First-principles data

beta-Ga$_{2}$O$_{3}$ (space group C2/m), Li$_{Ga}$–Fe$_{Ga}$ complex, charge +1, spin 3, on the Ga site with 4 O at a mean 1.84 Å and the Ga site with 6 O at a mean 2.00 Å, about C1 symmetry, nucleus: O with 3 Ga at 1.85 to 2.01 Å, 5.79 Å from the atom with the most spin by HSE06 → net p spin on the atom (in its PAW sphere) 0.136 electrons
monoclinic ZrO$_{2}$, Sc$_{Zr}$–Ga$_{Zr}$ complex, charge -1, spin 1/2, about C1 symmetry, nucleus: O with 1 Ga at 2.11 Å, 1 Zr at 2.28 Å and 1 Sc at 2.29 Å, with the most spin by HSE06 (remark: this charge is never the stable one) → net p spin on the atom (in its PAW sphere) 0.712 electrons
rutile TiO2 (space group P42/mnm), Al on Ti's site next to F on O's site, charge +1, spin 1/2, about C1 symmetry, nucleus: O with 3 Ti at 1.90 to 2.01 Å, 2.79 Å from the atom with the most spin, mean of 2 alike by HSE06 → net p spin on the atom (in its PAW sphere) 0.018 electrons
wurtzite AlN (space group P6$_{3}$mc), Ti$_{Al}$–Be$_{Al}$ complex, charge +1, spin 1/2, about Cs symmetry, nucleus: Be with 3 N at 1.70 to 1.78 Å, part of the defect, 2.56 Å from the atom with the most spin by HSE06 → net p spin on the atom (in its PAW sphere) -0.001 electrons
ordered Hf$_{0.5}$Zr$_{0.5}$O$_{2}$ (space group Pc), Pt$_{Hf}$, polar orthorhombic phase, Hf and Zr in alternate (001) planes, charge +1, spin 1/2, about C1 symmetry, nucleus: O with 1 Pt at 1.92 Å, 1 Zr at 2.38 Å and 1 Hf at 2.43 Å, with the most spin by HSE06 → net p spin on the atom (in its PAW sphere) 0.505 electrons
monoclinic HfO$_{2}$, W$_{Hf}$–Si$_{Hf}$ complex, charge -1, spin 1/2, about C1 symmetry, nucleus: O with 1 W at 2.06 Å and 2 Hf at 2.09 to 2.14 Å, 2.06 Å from the atom with the most spin by HSE06 (remark: may be spin-contaminated) → net p spin on the atom (in its PAW sphere) 0.001 electrons
C-type Y$_{2}$O$_{3}$, V$_{Y}$–V$_{O}$ complex, charge -2, spin 1/2, on the Y site with 6 O at a mean 2.28 Å, about C1 symmetry, nucleus: O with 4 Y at 2.25 to 2.30 Å, 6.26 Å from the atom with the most spin by HSE06 → net p spin on the atom (in its PAW sphere) 0.007 electrons
alpha-Al$_{2}$O$_{3}$, Ga$_{Al}$–Ga$_{Al}$ complex, charge -1, spin 1/2, about C1 symmetry, nucleus: O with 3 Al at 1.81 to 1.92 Å and 1 Ga at 2.00 Å, 2.0 Å from the atom with the most spin by HSE06 (remark: this charge is never the stable one) → net p spin on the atom (in its PAW sphere) 0.073 electrons
BN (space group F-43m), vacancy of B next to interstitial H, charge 0, spin 1, about C3v symmetry, nucleus: N with 1 H at 1.02 Å and 3 B at 1.55 Å, 2.76 Å from the atom with the most spin by HSE06 → net p spin on the atom (in its PAW sphere) 0.001 electrons
α-quartz SiO$_{2}$ (space group P3$_{2}$21), Sn$_{Si}$–Mg$_{Si}$ complex, charge -1, spin 1/2, about C1 symmetry, nucleus: O with 1 Sn at 1.93 Å and 1 Mg at 2.01 Å, with the most spin by HSE06 (remark: HSE06, which gave the structure, may spread the hole too far) → net p spin on the atom (in its PAW sphere) 0.526 electrons
wurtzite GaN (space group P63mc), Cd on Ga's site next to F on N's site, charge 0, spin 1/2, about C1 symmetry, nucleus: N with 4 Ga at 1.93 to 1.95 Å, 1.94 Å from the atom with the most spin, the lower in isotropic coupling's size of 2 such by HSE06 (remark: this charge is never the stable one) → net p spin on the atom (in its PAW sphere) 0.039 electrons
bixbyite In$_{2}$O$_{3}$ (space group Ia$\bar{3}$), O$_{i}$–Hf$_{In}$ complex, charge 0, spin 1/2, on the In site with 6 O at a mean 2.19 Å, about C1 symmetry, nucleus: O with 3 In at 2.11 to 2.23 Å and 1 Hf at 2.16 Å, 2.49 Å from the atom with the most spin by HSE06 (remark: this charge is never the stable one) → net p spin on the atom (in its PAW sphere) 0.021 electrons
HfSiO4 (space group I41/amd), N on O's site next to Si on Hf's site, charge -2, spin 1/2, about C1 symmetry, nucleus: O with 1 Si at 1.60 Å and 1 Hf at 2.11 Å, 2.5 Å from the atom with the most spin by HSE06 → net p spin on the atom (in its PAW sphere) 0.026 electrons
β-Si$_{3}$N$_{4}$, Rh$_{Si}$, charge -1, spin 1, about C1 symmetry, nucleus: N with 2 Si at 1.66 Å and 1 Rh at 1.99 Å, 1.99 Å from the atom with the most spin by HSE06 → net p spin on the atom (in its PAW sphere) 0.074 electrons
4H-SiC, O$_{i}$–Sc$_{Si}$ complex, 4H polytype, charge 0, spin 1/2, on the quasi-cubic site of Si, about Cs symmetry, nucleus: O with 1 C at 1.36 Å, 1 Si at 1.66 Å and 1 Sc at 2.03 Å, part of the defect, 1.36 Å from the atom with the most spin by HSE06 → net p spin on the atom (in its PAW sphere) 0.048 electrons
MgO (space group Fm-3m), Fe on Mg's site, charge +2, spin 2, about D4h symmetry, nucleus: O with 1 Fe at 1.90 Å and 5 Mg at 2.14 to 2.39 Å, 1.9 Å from the atom with the most spin, mean of 4 alike by HSE06 → net p spin on the atom (in its PAW sphere) 0.006 electrons
wurtzite ZnO (space group P6$_{3}$mc), Mo$_{Zn}$, charge +2, spin 1, about C3v symmetry, nucleus: O with 3 Zn at 1.97 Å and 1 Mo at 2.19 Å, 2.19 Å from the atom with the most spin by HSE06 → net p spin on the atom (in its PAW sphere) 0.001 electrons
rutile GeO2 (space group P42/mnm), Al on Ge's site next to Ga on Ge's site, charge -1, spin 1/2, about Cs symmetry, nucleus: O with 2 Ge at 1.86 to 1.88 Å and 1 Al at 1.88 Å, 2.6 Å from the atom with the most spin, mean of 2 alike by HSE06 → net p spin on the atom (in its PAW sphere) 0.027 electrons
rutile SnO$_{2}$, Zn$_{Sn}$–Zn$_{Sn}$ complex, charge -3, spin 1/2, about Cs symmetry, nucleus: O with 1 Sn at 2.10 Å and 2 Zn at 2.15 to 2.21 Å, with the most spin by HSE06 → net p spin on the atom (in its PAW sphere) 0.739 electrons
ZrSiO$_{4}$ (space group I4$_{1}$/amd), V$_{O}$–La$_{Zr}$ complex, charge -2, spin 1/2, about Cs symmetry, nucleus: O with 1 Si at 1.61 Å, 1 Zr at 2.08 Å and 1 La at 2.60 Å, 4.67 Å from the atom with the most spin by HSE06 → net p spin on the atom (in its PAW sphere) 0.002 electrons
Si$_{2}$N$_{2}$O (space group Cmc2$_{1}$), P$_{Si}$–P$_{Si}$ complex, charge +1, spin 1/2, about C1 symmetry, nucleus: N with 1 P at 1.67 Å and 2 Si at 1.75 to 1.76 Å, 1.67 Å from the atom with the most spin by HSE06 (remark: this charge is never the stable one) → net p spin on the atom (in its PAW sphere) 0.052 electrons